Q: What does HSE06 give for Cd4Zn3S6Se [R3m] (at 3 GPa)?
A: The calculated electronic band gap is 1.8 eV.